compound	symmetry	theory	remark	SrPbGe2O6–SrPbSi2O6 mixing energy (P4/mmm endmembers as reference) [meV per atom]
SrPbSiGeO6	Pmmm, orthorhombic	PBE	doubtful: it includes the strain energy of another functional's geometry	2.297